Computed values

HSE06@PBE gives a (010)-oriented surface of ordered Si<sub>0.5</sub>Ge<sub>0.5</sub>O<sub>2</sub> [Cmmm, orthorhombic] (film 6.1 angstroms in thickness) a valence band maximum below the vacuum level of 9.3 eV.